Simulation summary

We ran DD-PBE0 on nitrogen substituting for oxygen in amorphous InGaZnO4 with a low density of 4.75 g/cm³ (O site originally coordinated by three Zn at 1.95, 2.00 and 2.05 Å and one In at 2.06 Å) (remark: a learned potential made the glass; not checked against measurements, and a related check on crystals missed; a single hole may be bound too weakly; one site in one model) and found that its (0/+) CTL below the CBM is 1.41 eV, its (-/0) CTL below the CBM is 1.46 eV, its (0/+) CTL above the VBM is 2.73 eV and its (-/0) CTL above the VBM is 2.68 eV.